Simulation summary

HSE06 ΔSCF on r2SCAN geometries gives a metal with a share of the trapped electrons at interstitial H (charge -1; with two electrons trapped on metals) in a-InGaZnO₄ cooled at a rate of 3 × 10¹² K/s (remark: not checked against measurements; a learned potential made the glass; some sites may ionize in a larger cell; some sites aren't minima in HSE06; most sites include a lasting rearrangement of the glass; most sites are probably less stable than at charge +1) an intersite spread in the chemical shift of the In 3d photoelectron binding energy (1σ, restricted to the 28 sites where that atom is In) of 0.37 eV.

HSE06 ΔSCF on r2SCAN geometries gives the metal atom (of those within 4 Å) whose 1s level changes most at interstitial H (charge +1) in amorphous multicomponent oxide with In, Ga and Zn cations in a mole ratio of 4:2:3 (remark: not checked against measurements; a learned potential made the glass; some sites aren't minima in HSE06; some sites include a lasting rearrangement of the glass) an intersite spread in the chemical shift of the In 3d photoelectron binding energy (1σ, restricted to the 9 sites where that atom is In) of 0.33 eV.

HSE06 ΔSCF on r2SCAN geometries gives a metal with a share of the trapped electrons at interstitial H (charge -1; with two electrons trapped on metals) in amorphous multicomponent oxide with In, Ga and Zn cations in a mole ratio of 5:1:6 (remark: not checked against measurements; a learned potential made the glass; most sites may ionize in a larger cell; some sites aren't minima in HSE06; most sites include a lasting rearrangement of the glass; most sites are probably less stable than at charge +1) an intersite spread in the chemical shift of the In 3d photoelectron binding energy (1σ, restricted to the 17 sites where that atom is In) of 0.20 eV and an intersite spread in the chemical shift of the Zn 2p photoelectron binding energy (1σ, restricted to the 7 sites where that atom is Zn) of 0.32 eV.

HSE06 ΔSCF on r2SCAN geometries gives the metal atom (of those within 4 Å) whose 1s level changes most at an O vacancy (charge +2) in amorphous In-Ga-Zn oxide (In:Ga:Zn = 1:1:2) (remark: not checked against measurements; a learned potential made the glass; most sites include a lasting rearrangement of the glass) an intersite spread in the chemical shift of the In 3d photoelectron binding energy (1σ, restricted to the 6 sites where that atom is In) of 0.39 eV.

HSE06 ΔSCF on r2SCAN geometries predicts that the nearest metal to an H on metal at interstitial H (charge -1) in amorphous multicomponent oxide with In, Ga and Zn cations in a mole ratio of 10:1:1 (remark: not checked against measurements; a learned potential made the glass; some sites include a lasting rearrangement of the glass; most sites probably have a lower form) has an intersite spread in the chemical shift of the In 3d photoelectron binding energy (1σ, restricted to the 14 sites where that atom is In) of 0.24 eV.

r2SCAN ΔSCF predicts that the nearest metal to an H on metal at interstitial H (charge -1) in amorphous multicomponent oxide with In, Ga and Zn cations in a mole ratio of 5:1:3 (remark: not checked against measurements; a learned potential made the glass; some sites include a lasting rearrangement of the glass; most sites probably have a lower form) has an intersite spread in the chemical shift of the In 3d photoelectron binding energy (1σ, restricted to the 9 sites where that atom is In) of 0.18 eV and an intersite spread in the chemical shift of the Zn 2p photoelectron binding energy (1σ, restricted to the 7 sites where that atom is Zn) of 0.15 eV.

HSE06 ΔSCF on r2SCAN geometries predicts that a metal with a share of the trapped electrons at interstitial H (charge -1; with two electrons trapped on metals) in amorphous indium gallium oxide with an atomic In:Ga ratio of 1:2 (remark: not checked against measurements; a learned potential made the glass; some sites may ionize in a larger cell; most sites include a lasting rearrangement of the glass; most sites are probably less stable than at charge +1) has an intersite spread in the chemical shift of the In 3d photoelectron binding energy (1σ, restricted to the 12 sites where that atom is In) of 0.42 eV.

LAK ΔSCF on r2SCAN geometries predicts that a metal with a share of the trapped electrons at interstitial H (charge -1; with two electrons trapped on metals) in amorphous multicomponent oxide with In, Ga and Zn cations in a mole ratio of 1:3:2 (remark: not checked against measurements; a learned potential made the glass; some sites may ionize in a larger cell; some sites include a lasting rearrangement of the glass; most sites are probably less stable than at charge +1) has an intersite spread in the chemical shift of the In 3d photoelectron binding energy (1σ, restricted to the 14 sites where that atom is In) of 0.23 eV.

LAK ΔSCF on r2SCAN geometries predicts that a metal with a share of the trapped electrons at interstitial H (charge -1; with two electrons trapped on metals) in amorphous In-Zn oxide (In:Zn = 1:5) (remark: not checked against measurements; a learned potential made the glass; most sites may ionize in a larger cell; some sites include a lasting rearrangement of the glass; most sites are probably less stable than at charge +1) has an intersite spread in the chemical shift of the In 3d photoelectron binding energy (1σ, restricted to the 5 sites where that atom is In) of 0.26 eV and an intersite spread in the chemical shift of the Zn 2p photoelectron binding energy (1σ, restricted to the 10 sites where that atom is Zn) of 0.32 eV.

r2SCAN ΔSCF predicts that a metal with a share of the trapped electrons at an O vacancy holding one H (charge -1; with two electrons trapped on metals) in amorphous indium gallium oxide with an atomic In:Ga ratio of 3:1 (remark: not checked against measurements; a learned potential made the glass; most sites may ionize in a larger cell; some sites include a lasting rearrangement of the glass; most sites are probably less stable than at charge +1) has an intersite spread in the chemical shift of the In 3d photoelectron binding energy (1σ, restricted to the 11 sites where that atom is In) of 0.30 eV.

HSE06 ΔSCF on r2SCAN geometries predicts that the nearest metal to an H on metal at interstitial H (charge -1) in amorphous multicomponent oxide with In, Ga and Zn cations in a mole ratio of 3:1:2 (remark: not checked against measurements; a learned potential made the glass; some sites include a lasting rearrangement of the glass; most sites probably have a lower form) has an intersite spread in the chemical shift of the In 3d photoelectron binding energy (1σ, restricted to the 8 sites where that atom is In) of 0.22 eV.

LAK ΔSCF on r2SCAN geometries gives the nearest metal to an H on metal at interstitial H (charge -1) in non-crystalline In₂O₃ (remark: not checked against measurements; a learned potential made the glass; some sites include a lasting rearrangement of the glass; most sites probably have a lower form) an intersite spread in the chemical shift of the In 3d photoelectron binding energy (1σ, restricted to the 16 sites where that atom is In) of 0.20 eV.